| Crystal | Case | Theory | Remark | Ionisation energy (from the bulk band edge, polarization's positive face) [eV] | Ionisation energy (from the bulk band edge, polarization's negative face) [eV] |
|---|---|---|---|---|---|
| Pca2_1 Hf0.5Zr0.5O2 (011) slab in vacuum (8 cation layers) | polar axis along c, alternating Hf/Zr layers, 3 F⁻ added to the positive face and 3 F substituted for O on the negative face per 1×2 cell (75 Å²) | r2SCAN+rVV10 | the same calculation in HSE06 missed its lab check; the k-mesh can miss a band edge | 7.15 | 7.15 |